[HSE06] ordered Hf0.4Zr0.6S1.4Se0.6, Sn-on-Hf substitution (Sn_Hf) (next to 2 S and 4 Se) in a sheet, 1 in 4: unit-cell parameter a = 3.707 angstrom, cell parameter along the b axis = 32.14 angstrom, thickness d from the bottommost to the topmost atom = 3.234 angstrom, average of the 6 shortest interatomic distances from the doping site = 2.656 angstrom, relative variation of the area per atom = 0.451 %
[PBEsol] ScFeSi (No. 129), (1 0 0) face, 7.8 Å film: mean density of states in a window of roughly ±0.2 eV centred on EF = 0.968 states/eV per atom, spin polarisation in the vicinity of the Fermi level = -11.76 %, largest atomic spin magnetic moment = 0.950 μB
[MS-B86bl] Mg2Au3Cu (Cmmm), (010) surface, 20.2 Å film: mean density of states in a window of roughly ±0.2 eV centred on EF = 0.279 states/eV per atom
[r2SCAN] In2Al3O8 (No. 12): E_form = -2.6 eV per atom
[PET-OMat-S (machine-learned potential)] ordered Hf0.25Ti0.75RhSi (No. 6): compression modulus = 181 GPa
[WC] InGaAlP3 (No. 9), (0 1 0) face, 5.9 Å film (remark: doubtful: it includes the strain energy of another functional's geometry): surface energy σ = 1.0 J/m2
[HSE06] BaPdNiZn (No. 160): calculated E_gap = 0.0 eV
[HISS] Y5SnSe4 (No. 87), (1 0 0) face, 4.6 Å film (remark: doubtful: it includes the strain energy of another functional's geometry): surface energy σ = 0.9 J/m2
[HSE06] Rb2AgTaS4 (No. 70), (0 1 0) face, 10.1 Å film: IP = 5.5 eV
[r2SCAN+rVV10] B2 NiMn (Pm-3m), Cd substituting for Mn, 1 in 16: ΔE_sub = 1.0 eV
[TASK] nickel(II) chloride (NiCl2) (No. 186), freestanding sheet, 1 layer: IP = 7.4 eV
[HSE06] Ag3AsSe4 (No. 215), Si-on-As substitution (Si_As), 1 in 4 (remark: doubtful: it includes the strain energy of another functional's geometry): ΔE_sub = -1.2 eV
[vdW-DF-cx] InAl2BP4 (No. 160), Sn-on-Al substitution (Sn_Al) (site 1 of 2), 1 in 8 (remark: doubtful: it includes the strain energy of another functional's geometry): ΔE_sub = 1.9 eV
[HSE06] diamond cubic Si (Fd-3m): calculated largest energy gap near the Fermi level = 1.165 eV, calculated gap between the highest occupied and lowest unoccupied levels = 1.165 eV; vs experiment: band gap = 1.1 eV (crystalline)
[r2SCAN+D3(BJ)] La2H2Cl3I (No. 156), neutral Cl interstitial (Cl_i), 32-atom cell: net magnetic moment of the simulation cell (spin only) = 1 μB, largest atomic spin magnetic moment = 0.413 μB
[r2SCAN] Ba3IrC3N3 (No. 176), Rh-on-Ir substitution (Rh_Ir), 1 in 4: unit-cell parameter a = 9.267 angstrom, unit-cell edge length c = 5.800 angstrom, average of the 3 shortest interatomic distances from the doping site = 1.900 angstrom, volumetric strain based on volume per atom = 0.123 %